First-principles data

compound & symmetry & case & theory & strain component in the direction normal to (001) [%] \\
\hline
tetragonal Zn$_{2}$Cu & P4/nmm & (001)-plane biaxial strain: -1.2% & r2SCAN & 1.970 \\
tetragonal CsCaP & P4/nmm & (001)-plane biaxial strain: -1% & r2SCAN & 0.870 \\
chalcopyrite magnesium silicon arsenide & - & (001)-plane biaxial strain: -3% & HSE06 & 4.012 \\
CuAu-type copper indium diselenide & - & (001)-plane biaxial strain: +3% & r2SCAN & -3.966 \\